Simulation summary

* Al_Sc substitutional defect in the Σ11(113)[1-10] STGB of AuCu3-type Al3Sc, one antisite atom per 1.11 nm²: r²SCAN (remark: not checked against measurements) segregation energy from a substitutional site in bulk Al3Sc (negative if bound) (most stable site) -1.01 eV